First-principles data

harmonic transition-state theory on optB88-vdW//rev-vdW-DF2 run on acac_ad + NH3_ad → Hacac_ad + NH2_ad on the (10-15) surface of Ru, Hacac: acetylacetone (enol), acac: acetylacetonate (remark: the same calculation in rev-vdW-DF2 missed its lab check on barriers) finished: log10 k_fwd (s⁻¹ per site, unit coverages) at 200 °C = 3.9, log10 k_fwd (s⁻¹ per site, unit coverages) at 300 °C = 5.3, log10 k_fwd (s⁻¹ per site, unit coverages) at 400 °C = 6.4, log10 of the reverse rate coefficient in s⁻¹ per surface site at 300 °C, for unit coverages of the reacting species = 6.9